Calculated properties

Crystal & Symmetry & Case & Method & Remark & Result \\
\hline
PtSnTe & Pca2$_{1}$ & neutral Sn-site vacancy (V$_{\mathrm{Sn}}$), 24-atom simulation cell, with respect to the elemental phases & DFT (LDA) & doubtful: it includes the strain energy of another functional's geometry & ΔE$_{f}$ 3.7 eV \\
HfTiSnS6 & P3m1 & neutral tin-on-titanium antisite defect, 36-atom cell & r2SCAN+D3(BJ) & - & mean radial displacement of the defect's first coordination shell (positive outward) 0.093 Å; maximum displacement of a host atom from its unrelaxed position 0.111 Å \\
CuSbSe & Pmn2$_{1}$ & (100) surface plane, 5.7 Å thick film & DFT-PBEsol & - & specific surface energy 0.5 J/m2 \\
CrAl & P4/nmm & - & PET-OMat-S (machine-learned potential) & - & average volume per atom 13 Å3/atom \\